monoclinic Al5GaAs4Sb2 in P2, monoclinic, neutral V(As) defect (site 1 of 3), 24-atom cell, μ_i = μ_i(pure element); GGA-PBEsol; formation energy E_f 3.4 eV
Ag4Sn in I4/m; DFT-LDA; DOS near E_F (about ±0.2 eV) 0.272 states/eV per atom
trigonal Al5GaN4P2 in P3m1, trigonal, neutral Al(P) defect (next to 4 Al), 36-atom cell, μ_i = μ_i(pure element); r2SCAN+D3(BJ)-ATM (remark: doubtful: it includes the strain energy of another functional's geometry); formation energy E_f 2.8 eV
trigonal ZnIr2Y3Mg3 in P31m, trigonal, neutral V(Y) defect, calculated in a cell of 27 atoms; HSE; DOS near E_F (about ±0.4 eV) 0.517 states/eV per atom
rhombohedral Rb4SSe in R-3m, rhombohedral, Ba(Rb) defect (10-fold site), on 1 of 16 sublattice sites; HSE; maximum spin magnetic moment on a single atom 0.045 μB
trigonal Ag2CaSe2 in P-3m1, trigonal, Cd(Ag) defect, on 1 of 12 sublattice sites; HSE; calculated largest gap near E_F 1.241 eV; calculated gap between the highest occupied and lowest unoccupied levels 0.000 eV
monoclinic PtMg11Sr in C2/m, monoclinic, La(Sr) defect, on 1 of 4 sublattice sites; HSE; DOS near E_F (about ±0.4 eV) 0.428 states/eV per atom
orthorhombic TlK2Br3 in Immm, orthorhombic; WC; calculated smallest direct gap 3.628 eV
cubic Cu3Fe4TmO12 in Im-3, cubic, neutral V(Fe) defect, 40-atom cell, μ_i = μ_i(pure element); GGA-PBEsol; formation energy E_f 3.7 eV
LaScP in I4/mmm, (100) surface, 8.3 Å film; PET-OMat-S (machine-learned potential); E_surf 0.8 J/m²
tetragonal HgPbCdMgSe4 in I-4, tetragonal; B1WC; calculated E_gap 1.7 eV
LaCoC in P42/mmc; r²SCAN (remark: doubtful: the k-mesh, or the interpolation on it, may be too coarse); DOS near E_F (about ±0.4 eV) 0.659 states/eV per atom